{"formula": "Li₂PNO₂", "sg": "Cmc2₁, no. 36", "case": "(010) in-plane biaxial strain of +2%", "xc": "DFT (r2SCAN)", "energy relative to the unstrained cell [meV/atom]": 5.068, "mean in-plane stress, positive in tension [GPa]": 4.154}
{"formula": "SnSb₂S₂Te₂", "case": "isolated sheet, biaxial in-plane strain ε = -0.5%", "xc": "PET-OMAD-S (machine-learned potential)", "energy relative to the unstrained cell [meV/atom]": 0.202, "mean in-plane stress, positive in tension [N/m]": -0.334}
{"formula": "hcp magnesium metal", "case": "(101̄0) in-plane biaxial strain of +3%", "xc": "DFT-PBEsol", "remark": "doubtful", "energy relative to the unstrained cell [meV/atom]": 7.252}
{"formula": "NbSn₂S₃Se₃", "sg": "P3m1, no. 156", "case": "biaxially strained by -4.5% in the (0001) plane, cell otherwise fixed", "xc": "DFT (LDA)", "remark": "doubtful: it includes the strain energy of another functional's geometry", "energy relative to the unstrained cell [meV/atom]": 35.89}